When a (100)-oriented slab of InP (indium(III) phosphide) (about 14 Å thick, with Sb for the outermost P) is calculated with DFT-LDA, the ionisation energy is 4.30 eV.